Calculations on Al4N3P (Amm2) with LDA (VWN) yield a calculated band gap of 0.0 eV.

With LDA, we obtain for PbF$_4$ (I$\bar{4}$3m) a calculated band gap of 0.0 eV.

With PBEsol, we obtain for Pd$_2$Ni$_2$GeSi (P4mm) a calculated band gap of 0.0 eV.

With r²SCAN, we obtain for Al$_2$SSe$_2$ (I4$_1$md) a calculated band gap of 3.1 eV.